TaSiC2 (#186), at 5 GPa by DFT-PBE => density of states N(E) averaged over approximately E_F ± 0.2 eV 0.337 states/eV per atom
BaNi2P2 (#139), +2% biaxial strain in the (001) plane, other dimensions held by PBEsol+SOC => density of states N(E) averaged over approximately E_F ± 0.2 eV 0.733 states/eV per atom
Hf3SSe4Te (#156) by PBE+D3(BJ) => density of states N(E) averaged over approximately E_F ± 0.2 eV 0.147 states/eV per atom
MnFePt6 (#225) by DFT-PBE => density of states N(E) averaged over approximately E_F ± 0.2 eV 0.885 states/eV per atom, spin polarization near E_F -2.14 %, Hill shear modulus 88.82 GPa, Young's modulus (Voigt–Reuss–Hill average) 234.9 GPa, elastic modulus C11 307.7 GPa, elastic modulus C12 177.1 GPa
HfMoN2 (P3m1), on the lattice of TiMoN2 by DFT-PBE => density of states N(E) averaged over approximately E_F ± 0.2 eV 0.364 states/eV per atom, mean Fermi speed 2.432 10⁵ m/s
NbAs (#225) by DFT (LDA) => density of states N(E) averaged over approximately E_F ± 0.2 eV 0.927 states/eV per atom
AuIn (R-3m) by DFT (r2SCAN) => density of states N(E) averaged over approximately E_F ± 0.2 eV 0.340 states/eV per atom
BaCd2S3 (Cmmm), at 4 GPa by RPBE => density of states N(E) averaged over approximately E_F ± 0.2 eV 0.052 states/eV per atom
ZrVSi2 (#26), on the lattice of ZrTiSi2 by LAK => density of states N(E) averaged over approximately E_F ± 0.2 eV 0.595 states/eV per atom
B2 TiPd by DFT-PBE => density of states N(E) averaged over approximately E_F ± 0.2 eV 1.489 states/eV per atom, mean Fermi speed 3.735 10⁵ m/s
MoAg (#65), -1.5% uniaxial strain along [100] by revTPSS => density of states N(E) averaged over approximately E_F ± 0.2 eV 0.661 states/eV per atom, mean Fermi speed 5.669 10⁵ m/s
zinc-blende InBi, +1% biaxial strain in the (110) plane by DFT-PBEsol (remark: doubtful) => density of states N(E) averaged over approximately E_F ± 0.2 eV 0.095 states/eV per atom, strain energy per atom 0.961 meV per atom